BaCa2Pt9 [R-3m] / r2SCAN / nearest-neighbour spacing d(Pt–Pt) 2.67 Å / shortest Ca–Pt bond length 3.12 Å / shortest Ba–Pt bond length 3.16 Å